Q: What does DFT-PBEsol give for monoclinic YLuSi2O7 (C2, #5)?
A: The hole mass (harmonic mean over directions) is 2.553 m_e, the shear modulus (Hill average) is 62.44 GPa, the Young's modulus (Hill average) is 164.3 GPa, the highest zone-centre vibration of the computed cell is 1062 cm⁻¹, the energy of mixing from Y2Si2O7 and Lu2Si2O7 in the C2/m structure is -0.396 meV/atom and the Poisson's ratio (Hill average) is 0.316.

Q: What does r2SCAN+rVV10 give for PdSi2 (Fm-3m)?
A: The density of states within about 0.4 eV of the Fermi level is 0.270 states/eV per atom.